Calculated properties

* hydroxylated (-111) face of monoclinic-phase HfO2 bearing 2.3 terminal and 2.3 bridging OH groups per square nanometer, C atom (in C16H40N4Ta; bonded to 3 H and C; one of 9 alike) of reacted Ta(NtBu)(NEt2)3 (turned into C16H40N4Ta (with H from the slab, on O)), θ = 0.57 nm⁻²: r2SCAN ΔSCF on r2SCAN+rVV10 geometries (remark: not checked against measurements; other products may be lower) core-level C 1s binding-energy shift (relative to C bonded to 3 H and C in gaseous Ta(NtBu)(NEt2)3, a mean over 9 such atoms) -0.08 eV, initial-state part of the C 1s shift (relative to C bonded to 3 H and C in gaseous Ta(NtBu)(NEt2)3, a mean over 9 such atoms) 0.56 eV, final-state (screening) part of the C 1s shift (relative to C bonded to 3 H and C in gaseous Ta(NtBu)(NEt2)3, a mean over 9 such atoms) -0.64 eV
* pristine α-Al2O3(0001), C atom (bonded to 2 H, N and C) of intact adsorbed HNEtMe, θ = 0.73 nm⁻²: r2SCAN ΔSCF on r2SCAN+rVV10 geometries (remark: not checked against measurements) core-level C 1s binding-energy shift (relative to C bonded to 2 H, N and C in gaseous HNEtMe) 0.33 eV, initial-state part of the C 1s shift (relative to C bonded to 2 H, N and C in gaseous HNEtMe) 1.23 eV, final-state (screening) part of the C 1s shift (relative to C bonded to 2 H, N and C in gaseous HNEtMe) -0.90 eV
* low-cristobalite SiO2 (101) facet carrying trimethylsilyloxy groups at 2.4/nm² and OH at 2.4/nm², C atom (in a molecule with no bond to the surface; bonded to 2 H, C and Si) of intact adsorbed (3-aminopropyl)triethoxysilane, θ = 0.61 nm⁻²: PBEsol ΔSCF on r2SCAN+rVV10 geometries (remark: not checked against measurements; one of several forms of this termination) core-level C 1s binding-energy shift (relative to C bonded to 2 H, C and Si in gaseous APTES) -0.50 eV